Computed values

DFT-r2SCAN gives TaNbC (space group P3m1) a basal-plane ρλ of 25.98 10⁻¹⁶ Ω m² and a ρλ along the c-axis of 21.73 10⁻¹⁶ Ω m².
DFT-PBEsol predicts that D022 tantalum trialuminide (space group #139) has a basal-plane ρλ of 56.68 10⁻¹⁶ Ω m² and a ρλ along the c-axis of 40.58 10⁻¹⁶ Ω m².
DFT-r2SCAN predicts that hexagonal vanadium diboride has a basal-plane ρλ of 7.954 10⁻¹⁶ Ω m² and a ρλ along the c-axis of 6.288 10⁻¹⁶ Ω m².
DFT-PBEsol predicts that Ti$_{2}$CuAl (space group #123) has a basal-plane ρλ of 9.663 10⁻¹⁶ Ω m², a ρλ along the c-axis of 21.94 10⁻¹⁶ Ω m², a Poisson's ratio (Voigt–Reuss–Hill average) of 0.289, a polycrystalline P-wave velocity of 6.417 km/s, an aggregate shear-wave velocity V$_{S}$ of 3.495 km/s and an elastic Debye temperature θ$_{D}$ of 473.6 K.
DFT-PBEsol gives AlB2-type niobium diboride (under 6 GPa pressure) a basal-plane ρλ of 6.128 10⁻¹⁶ Ω m² and a ρλ along the c-axis of 5.652 10⁻¹⁶ Ω m².
DFT-PBEsol predicts that B2 CoAl (space group Pm-3m) (-1.5% biaxial strain in the (001) plane) has a basal-plane ρλ of 18.66 10⁻¹⁶ Ω m², a ρλ along the c-axis of 11.66 10⁻¹⁶ Ω m², an E(ε) − E(0) of 5.497 meV per atom and an average in-plane stress (tensile positive) of -4.848 GPa.
DFT-r2SCAN predicts that HfTi$_{2}$CN$_{2}$ (space group #164) has a basal-plane ρλ of 8.200 10⁻¹⁶ Ω m², a ρλ along the c-axis of 16.92 10⁻¹⁶ Ω m², a Poisson's ratio (Voigt–Reuss–Hill average) of 0.207, a polycrystalline P-wave velocity of 7.787 km/s, an aggregate shear-wave velocity V$_{S}$ of 4.735 km/s and an elastic Debye temperature θ$_{D}$ of 710.7 K.
DFT-r2SCAN predicts that TiMoGe (space group #160) has a basal-plane ρλ of 22.16 10⁻¹⁶ Ω m² and a ρλ along the c-axis of 27.19 10⁻¹⁶ Ω m².
DFT-PBEsol predicts that AuGa2 (space group Fm-3m) (+2.4% uniaxial strain along [001]) has a basal-plane ρλ of 10.66 10⁻¹⁶ Ω m², a ρλ along the c-axis of 9.425 10⁻¹⁶ Ω m², an E(ε) − E(0) of 0.296 meV per atom and a σ$_{uniaxial}$ (tensile > 0) of 0.439 GPa.
DFT-r2SCAN predicts that IrRhPt$_{2}$ (space group #156) (lattice fixed to that of IrRhAl$_{2}$) has a basal-plane ρλ of 5.058 10⁻¹⁶ Ω m² and a ρλ along the c-axis of 6.781 10⁻¹⁶ Ω m².
DFT-r2SCAN predicts that hcp magnesium (space group #194) has a basal-plane ρλ of 11.03 10⁻¹⁶ Ω m² and a ρλ along the c-axis of 9.910 10⁻¹⁶ Ω m².
DFT-PBEsol predicts that B2 LuAu ((001) plane strained biaxially by +3%) has a basal-plane ρλ of 11.13 10⁻¹⁶ Ω m², a ρλ along the c-axis of 13.08 10⁻¹⁶ Ω m² and an average in-plane stress (tensile positive) of 3.938 GPa.
DFT-PBE predicts that palladium (ε_[001] = +2.4%, uniaxial) has a basal-plane ρλ of 4.296 10⁻¹⁶ Ω m², a ρλ along the c-axis of 4.288 10⁻¹⁶ Ω m², an E(ε) − E(0) of 2.260 meV per atom and a σ$_{uniaxial}$ (tensile > 0) of 2.011 GPa.
optB88-vdW predicts that TaAl (space group P4/mmm) has a basal-plane ρλ of 15.62 10⁻¹⁶ Ω m² and a ρλ along the c-axis of 9.667 10⁻¹⁶ Ω m².
DFT-PBEsol gives VTiC (space group #160) (lattice fixed to that of ZrTiC) a basal-plane ρλ of 9.293 10⁻¹⁶ Ω m² and a ρλ along the c-axis of 9.669 10⁻¹⁶ Ω m².
DFT-PBEsol gives tetragonal lanthanum dicarbide ((001) plane strained biaxially by +2%) a basal-plane ρλ of 14.85 10⁻¹⁶ Ω m², a ρλ along the c-axis of 9.356 10⁻¹⁶ Ω m², an E(ε) − E(0) of 8.858 meV per atom and an average in-plane stress (tensile positive) of 4.078 GPa.